DFT results

We ran PBEsol + dilute-defect thermodynamics on a W-on-Al antisite defect (W_{Al}) in Al5W (P6322) (Al site, Wyckoff position 2d) (remark: not checked against measurements) and found that its low-T effective defect formation energy, E_f^eff, for the on-stoichiometry crystal is 1.65 eV.
When a Si vacancy defect (Vac_{Si}) in hafnium disilicide (HfSi2) (Cmcm) (Si 4c site with nearest-neighbor Si at 2.39 Å) is calculated with r2SCAN + dilute-defect thermodynamics (remark: not checked against measurements), the low-T effective defect formation energy, E_f^eff, for the on-stoichiometry crystal is 0.61 eV.
When Al on Hf's site in Al3Hf (I4/mmm) (D022 structure) is calculated with PBEsol + dilute-defect thermodynamics (remark: not checked against measurements), the low-T effective defect formation energy, E_f^eff, for the on-stoichiometry crystal is 1.87 eV.
When an Al vacancy defect (Vac_{Al}) in copper dialuminide (CuAl2) (I4/mcm) is calculated with r2SCAN + dilute-defect thermodynamics (remark: not checked against measurements), the low-T effective defect formation energy, E_f^eff, for the on-stoichiometry crystal is 1.24 eV.